Calculated properties

- a-SiO2 with a surface OH coverage of 4.1 per nm², reaction O-H* + AlMe2(OiPr) → O-AlMe(OiPr)* + CH4 (AlMe2(OiPr) = isopropoxodimethylaluminium) at a full inhibitor layer of acetic acid (bound by AcOH + OH* → C2H3O2* + H2O; 3.4 per nm²), 1.45 nm² cell: r2SCAN+rVV10 (remark: an unconfirmed saddle; one patch of a glass that a learned potential made; the slab has a lower form) H–C distance between the reacting atoms in the transition state 1.34 Å, Al–O distance between the reacting atoms in the transition state 3.13 Å, O–H distance between the reacting atoms in the transition state 1.30 Å, Al–C distance between the reacting atoms in the transition state 2.10 Å